Computed values

compound, system, theory, remark, result
"hydroxylated α-cristobalite SiO2(101) (single silanols, 4.9 OH/nm²)", "Si atom (in C3H9O5Si; bonded to 3 O, and to O of the surface) of the adsorbed product of the step O-SiMe(OMe)2* + O3 → O-Si(OMe)2(OOOMe)* (earlier: SiMe(OMe)3 binds at O-H and loses OMe as MeOH), coverage 0.61 × 10¹⁴ cm⁻²", r2SCAN on r2SCAN+rVV10 geometries, the product may have lower forms, "Bader charge of Si (ground state) 3.20 e; Bader charge of Si (with the core hole, counting its charge) 3.42 e; adsorbate's gain of Bader electrons with the core hole (which overstates the charge transfer) 0.22"
"clean (010)-oriented NiSi surface (Pnma convention, b shorter than a and c)", "surface Si atom (bonded to 4 Ni and Si, and to P of the adsorbate; 0.1 Å above the adsorbate-free surface's top heavy atom; one of 2 alike) beside intact adsorbed PCl3, coverage 0.89 × 10¹⁴ cm⁻²", r2SCAN on r2SCAN+rVV10 geometries, "the thin slab distorts; the surface is metastable, as it has a lower form; at best metastable, as a reacted form is lower", "Bader charge of Si (ground state) 0.54 e; Bader charge of Si (with the core hole, counting its charge) -0.36 e; range of the initial-state Si 2p3/2 shifts over the like atoms (highest less lowest) 0.20 eV"
(100)-oriented Si0.5Ge0.5 in the 2×1 dimer reconstruction with one chemisorbed H at every dimer atom, "surface Si atom (bonded to 2 Si and Ge, and to Al of the adsorbate; level with the adsorbate-free surface's top heavy atom) beside the adsorbed product of the step Si-H* + AlMe2(OiPr) → Si-AlMe(OiPr)* + CH4, coverage 0.82 × 10¹⁴ cm⁻²", r2SCAN on r2SCAN+rVV10 geometries, one random arrangement of the alloy; the product may have lower forms, "Bader charge of Si (ground state) -0.43 e; Bader charge of Si (with the core hole, counting its charge) -1.39 e"